Calculations on a 2D sheet of tantalum disulfide (bilayer, 0° twist, S atop Ta) with PBE+D3(BJ) yield an average DOS within approximately ±0.2 eV of the Fermi level of 0.735 states/eV per atom and a bilayer binding energy of 0.522 J/m^2.